ωB97X-V predicts that the product-side complex on the gas-phase ligand-exchange pathway from MoO2(C2H5)Cl + Zn(C2H5)2 to MoO2(C2H5)2 + Zn(C2H5)Cl (S = 0) has a sum of Hirshfeld atomic charges Σq over the fragment from reactant 1 of -0.27 e. ωB97X-V gives the product complex of the gas-phase protolysis Co(CH2CHCH2)(CO)3 + HN(CH3)2 → Co(N(CH3)2)(CO)3 + CH3CHCH2 (singlet) a sum of Hirshfeld atomic charges Σq over the fragment from reactant 1 of 0.17 e. ωB97X-V predicts that the reactant complex of the gas-phase ligand exchange ReCl5 + SiH(CH3)3 → ReHCl4 + SiCl(CH3)3 (triplet) has a sum of Hirshfeld atomic charges Σq over the fragment from reactant 1 of -0.22 e and a spin density summed over the first reactant's atoms of 2.00.